## Si(110) surface with all other sites capped by H, band of the Ge-Si stretch of SiH3 bonded to Ge (mixed with the motion of the slab's own bonds; one mode per cell) at the reacting site before the step SiH3* → SiH* + H2(g) (at two bonded surface atoms (Ge-SiH3 and Ge-H)), simulation cell of 1.3 nm²
DFT-PBEsol results
harmonic frequency ω: 335 cm-1